{"formula": "IrF3", "sg": "R-3c", "xc": "HSE06 hybrid DFT", "calculated energy gap [eV]": 3.30}
{"formula": "NASICON-type sodium zirconium arsenate", "xc": "r2SCAN meta-GGA", "calculated density [g cm⁻³]": 3.66, "energy above the convex hull of competing phases [meV/atom]": -33, "atomisation energy per atom [eV atom⁻¹]": 5.33}